{"compound": "GeTe2", "space_group": "Fdd2, orthorhombic", "method": "HSE", "calculated E_g^dir [eV]": 1.381}
{"compound": "In3BN3P", "space_group": "P3m1", "system": "+2% biaxial strain in the (11-20) plane, other dimensions held", "method": "N12", "strain energy [meV atom⁻¹]": 11.25, "average in-plane stress (tensile positive) [GPa]": 6.204}
{"compound": "SiGe", "space_group": "R3", "system": "at 5 GPa", "method": "r²SCAN", "density of states N(E) averaged over approximately E_F ± 0.2 eV [states/eV per atom]": 0.091}
{"compound": "Cd4Te3O", "space_group": "P-43m, cubic", "method": "HSE", "remark": "doubtful: it includes the strain energy of another functional's geometry", "CdTe–CdO mixing energy (F-43m endmembers as reference) [meV atom⁻¹]": 124.7}